According to N12-SX, triclinic Zn4AlIn3N4O4 (P1) (remark: doubtful: it includes the strain energy of another functional's geometry) has an alloy formation enthalpy from the Pca21 parent compounds ZnAlNO and ZnInNO of 15.20 meV per atom.